formula & symmetry & case & theory & remark & electron affinity χ [eV] \\
\hline
BiGa$_{2}$SbTe$_{6}$ & - & 2D sheet & PBE0@PBE & doubtful & 4.01 \\
(11-20) AlGaNP surface & P3m1 & 7.0 Å thick & r2SCAN & - & 3.80 \\